Simulation summary

crystal & system & method & remark & result \\
\hline
5-layer stack of BN in Ab Bc Ab Bc Cb stacking & site order: bottom to top, uppercase = anion & r2SCAN+rVV10 & not checked against measurements & conduction band edge at M with respect to the vacuum level above the slab -1.162 eV; fraction of the CBM state localized on layer 1 from the bottom 0.00 %; fraction of the CBM state localized on layer 2 from the bottom 9 %; fraction of the CBM state localized on layer 3 from the bottom 23 %; fraction of the CBM state localized on layer 4 from the bottom 43 %; fraction of the CBM state localized on layer 5 from the bottom 25 % \\
5-layer stack of WS2 in AbA BcB CbC BcB CaC stacking & site order: bottom to top, uppercase = anion & r2SCAN+rVV10 & not checked against measurements & E$_{CBM}$ at wave vector 0.53 × ΓK w.r.t. the vacuum above the top surface -4.145 eV; fraction of the CBM state localized on layer 1 from the bottom 11 %; fraction of the CBM state localized on layer 2 from the bottom 26 %; fraction of the CBM state localized on layer 3 from the bottom 36 %; fraction of the CBM state localized on layer 4 from the bottom 23 %; fraction of the CBM state localized on layer 5 from the bottom 5 % \\
a 5-layer stack of WSe2 in AbA CaC BcB AbA BaB stacking & sites lettered from the bottom, anions in capitals & HSE06 on r2SCAN+rVV10 geometries & not checked against measurements & E$_{CBM}$ at wave vector 0.53 × ΓK w.r.t. the vacuum above the top surface -3.571 eV; fraction of the CBM state localized on layer 1 from the bottom 2 %; fraction of the CBM state localized on layer 2 from the bottom 9 %; fraction of the CBM state localized on layer 3 from the bottom 25 %; fraction of the CBM state localized on layer 4 from the bottom 42 %; fraction of the CBM state localized on layer 5 from the bottom 23 % \\